Q: What does binary-encounter-Bethe (BEB) theory on Hartree-Fock orbitals with an ωB97M-V threshold give for gaseous CoF2Cl (name: chlorodifluorocobalt) (remark: not checked against measurements)?
A: The electron-impact ionization rate constant (Maxwellian EEDF, Te = 2 eV) is 3.8e-17 m³/s.

Q: What does r²SCAN+rVV10 give for single Mg atom on freestanding pristine monolayer InSe (remark: this method missed its lab check; may not be converged; a lower state that displaces an atom of the sheet isn't counted)?
A: The E_sheet + E_free atom − E_sheet+atom at the most stable site is 0.49 eV and the energy at the most stable site relative to bulk Mg is 1.32 eV.

Task: estimate the DD-r²SCAN result for a Mg dopant on a B site complexed with H in an interstitial position in c-BN (charge-state-specific ground-state geometry) (remark: not checked against measurements).
Answer: relaxation volume ΔV_rel of the 0 charge state 12.1 Å^3, dE_f/dε for biaxial strain in the (001) plane, tension positive, q = 0 -487 meV/%, minimum ∂E_form/∂ε over orientations, uniaxial tension along [110] with lateral relaxation, charge state 0 -266 meV/% and highest slope of formation energy vs. tensile strain among defect orientations, uniaxial stress along [110], charge 0 -226 meV/%

Q: What does HSE06 on r²SCAN geometries give for an O atom (of a hydroxyl; neighbours Ga at 2.08 Å (which has 6 O), In at 2.14 Å (5 O), Ga at 2.16 Å (5 O); H at 0.992 Å; 0.99 Å from the defect) at interstitial H (charge +1; as a hydroxyl; nearest metals In at 2.6 Å, Ga at 2.6 Å, Ga at 2.7 Å, In at 2.9 Å and In at 2.9 Å) in amorphous In-Ga oxide (In:Ga = 3:1) (remark: such values missed their lab check; a learned potential made the glass)?
A: The C_Q(¹⁷O) is -4.78 MHz and the EFG tensor asymmetry is 0.46.

Q: What does DFT (LDA) give for perovskite CaTiO3 with 6 Pb for Ca in 8 formula units (one quasi-random cell, stress-free, space group Pmm2, pseudocubic axes a ≤ b ≤ c) (remark: not checked against measurements; functionals give different forms of the perovskite cell; one mode may be slightly unstable; includes local shifts around the defects)?
A: The average a-axis polar displacement of titanium atoms is 0.000 Å, the mean polar off-centring of titanium along the b axis is 0.000 Å and the average Ti polar off-centering along c is 0.294 Å.

Q: What does DFT-r2SCAN give for the hcp Ru(0001) / 3 atomic planes of O-terminated rutile RuO2(100) / hcp Ru(0001) junction (listed from the bottom up, matched at 12:5:12 surface cells, strained by up to 3%, close-packed rows parallel) (remark: this method missed its lab check; an idealized interface; a layer is distorted or partly rebuilt; a lower structure may exist)?
A: The work of adhesion of the interface between the lower Ru and the RuO2 layer is 3.40 J/m².

Task: estimate the DLPNO-CCSD(T)/CBS//B3LYP-D4 plus ωB97M-V/SMD solvation result for the aqueous oxidation of the Si-B bond of SiH2(OH)-BH3⁻ (a cluster model of boron-doped silicon) by H2O2 with HCl (+3 explicit H2O, [preassociated etchant] = 1 M, one-step oxidation) (remark: this method missed its lab check).
Answer: ΔGRC relative to isolated reactants (T = 25 °C) 4.8 kJ/mol, transition-state Gibbs free energy relative to separated reactants, Si-O and B-O formation, Si-B and O-O cleavage and H transfer at 25 °C 100.5 kJ/mol and G(product complex) − G(separated reactants) at 25 °C -514.8 kJ/mol

Task: estimate the r²SCAN on HSE06 geometries result for a Cl dopant on a C site complexed with N in an interstitial position in 4H-SiC (4H polytype, charge -1, spin 1/2, on the hexagonal site of C, about Cs symmetry, nucleus: Si with 4 C at 1.84 to 1.90 Å and 1 Si at 2.51 Å, 2.51 Å from the atom with the most spin, mean of 2 alike).
Answer: ∫(ρ↑ − ρ↓) dV over the atom's Voronoi cell 0.042 electrons

Task: estimate the r²SCAN+rVV10 on r²SCAN geometries result for an Ag atom inserted into amorphous HfSiO4 (q = -1, midgap Fermi level, mean over the most stable site in each supercell) (remark: not checked against measurements; a learned potential made the glass).
Answer: heat of solution relative to bulk Ag 2.79 eV and solution energy with a gas-phase Ag atom as reference -0.38 eV

Task: estimate the harmonic transition-state theory on RPBE//rev-vdW-DF2 result for the reaction Ru(tmm)(CO)3* → Ru(CH2C(CH)CH2)(CO)3* + H* on Ru(10-15) precovered with 11.8 H per nm² (1.69 nm² cell, tmm: trimethylenemethane) (remark: may be too fast, as any rise to the separated fragments isn't counted).
Answer: common logarithm of the reaction probability per surface collision from the gas phase at 300 °C, layer blocking not included -11.6

Q: What does DFT-r2SCAN give for zinc solute at the Σ3[1-10](112) symmetrical tilt grain boundary in body-centered cubic tungsten (most stable site, solute coverage of 1 atom per 0.74 nm²)?
A: The shortest Zn-W distance from the solute is 2.70 Å, the Bader partial charge of the Zn impurity atom is -0.08 e and the Voronoi volume of the Zn solute is 16.2 Å^3.

Q: What does BEEF-vdW on rev-vdW-DF2 geometries give for an ordered monolayer of the alkyne C12H5F17 (R-C≡CH → RCC* + ½ H2, R = 1H,1H,2H,2H-perfluorodecyl) on bare Au(111) (2.75 molecules per nm², 1 per cell) (remark: not checked against measurements; without the herringbone reconstruction)?
A: The SAM formation energy per molecule vs the unfunctionalized surface and gas-phase precursor (negative if exothermic) is -0.10 eV and the bare-substrate work function is 5.37 eV.